DFT results

According to r2SCAN, IrIn6O12 (21-31) [No. 148] has a surface energy of 1.03 J m-2.
According to r²SCAN+rVV10, Hf2Se5 [No. 25] has a theoretical band gap of 0.47 eV.
At the r²SCAN+rVV10 level, WTe2 [No. 58] shows a mean atomic volume of 23.8 A^3/atom.
According to r2SCAN, NiCrGdSmSi4 [No. 59] (remark: 4f moments left out) has a largest site-resolved magnetic moment of 7.08 μ_B and an energy by which FM order is favored over the best competing order of -136 meV per magnetic atom.
According to PBEsol, Zn2Ga3Ge5 [P-3m1] has an E_form of 0.04 eV atom⁻¹.
At the r²SCAN+U level, CrSbO4 [No. 18] shows a net spin moment of 0.00 μB/atom.
At the r²SCAN+rVV10 level, Hg2AgTlTe4 (001) [No. 121] shows a surface energy of 0.23 J m-2.
At the r²SCAN+U level, NaMg5Ni2O8 [R-3m] (remark: the magnetic order is undecided) shows a largest site-resolved magnetic moment of 1.48 μ_B, a magnetization of 0.00 T, a spin polarization ratio at the Fermi energy (absolute value) of 0.00 % and an energy by which FM order is favored over the best competing order of 0.0 meV per magnetic atom.
According to r²SCAN+DMFT at 600 K with a fixed double counting, paramagnetic, GaIn2MnTi4 [No. 47] (double counting: fixed, bands: r2scan, kelvin: 600) has a DMFT gap in the paramagnetic phase of 0.0 eV, a mass renormalisation factor within DMFT of 1.49, an electronic specific heat coefficient γ per formula unit from dynamical mean-field theory of 35.7 mJ/(mol K²), a maximum persistent local magnetic moment along one axis in the paramagnetic state (DMFT) of 0.84 μ_B and a largest single-axis instantaneous local moment from dynamical mean-field theory of 2.01 μ_B.
At the r²SCAN+rVV10 level, FeGeS2 [No. 21] shows a density of 3.82 g cm⁻³, a decomposition energy ΔE_d (compound minus competing phases) of 33 meV atom⁻¹ and an E_coh per atom of 4.18 eV atom⁻¹.
In experiments on LiI (Fm-3m), the shear modulus is 10.89 GPa (rock salt, single crystal, 295 K, Hill average of single-crystal constants, ultrasonic pulse) and the Young's modulus is 27.45 GPa (NaCl structure, polycrystal, 298 K, Voigt-Reuss-Hill average of single-crystal constants, from single-crystal elastic constants). According to r²SCAN+rVV10, LiI [Fm-3m] has a shear modulus of elasticity of 15 GPa and an elastic modulus (E) of 37 GPa.
At the r2SCAN level, Ca4SrSi2 [No. 119] shows an E_form of -0.45 eV atom⁻¹.
According to r²SCAN+U, Fe2LiRbO4 [No. 14] has a density of 3.67 g cm⁻³ and a decomposition energy ΔE_d (compound minus competing phases) of 47 meV atom⁻¹.
According to r2SCAN, VO (013) [No. 57] has a surface energy of 2.01 J m-2.
According to r²SCAN+U, o-MnLiO2 has a net spin moment of 0.00 μB/atom.
According to r²SCAN+U, BaFe2TiO6 [R3m] (remark: the magnetic order is undecided) has a net spin moment of 0.12 μB/atom.